Simulation summary

O3 Sb1 Y1 in R3m by PBE0 => calculated lowest direct bandgap 5.625 eV
L12 Fe3Ga, ε_biax = +2% in the (001) plane by DFT-PBEsol => magnetic moment 1.72 Bohr magnetons per atom